Formula, Symmetry, System, Method, Remark, Result, observed
Y₂Pd₄GaGe₃, "C222, orthorhombic", "As substituting for Ge (4-fold site), 1 out of 9", SevenNet-0 (machine-learned potential), -, substitution energy 0.1 eV, -
TiCu₂Al₄, "R3m, rhombohedral", -, PET-OMAD-S (machine-learned potential), -, volume 15 Å³/atom, -
Co₃AgCu₃, "R3m, rhombohedral", "(112̄0) slab, t_film = 6.4 Å", MS-PBEl, doubtful, spin polarisation near the Fermi level -36.96 %, -
MnNi₃, "I4/mmm, tetragonal", "(100) slab, t_film = 7.0 Å", HSE06, -, calculated band gap 0.0 eV, "bulk MnNi3 (ordered fcc, Pm-3m): band gap 0 eV (metallic, no gap)"
TaIrRh, "P6₃/mmc, hexagonal", "neutral Ir-on-Ta antisite defect, 36-atom cell, chemical potentials of the pure elements", r²SCAN, -, formation energy 3.0 eV, -
V3Ir, Fm-3m, -, HSE06, doubtful: it includes the strain energy of another functional's geometry, formation energy -0.5 eV/atom, -
LaCu4Ga6, P-6m2, "neutral Cu vacancy (9-fold site), 33-atom cell", r²SCAN, -, mean outward shift of the defect site's first shell of neighbours -0.094 Å; largest shift of a host atom 0.177 Å, -
Mg2ScBiO6, R3, "Sn substituting for Bi, 1 in 4", r2SCAN+D3(BJ), -, substitution energy -0.6 eV, -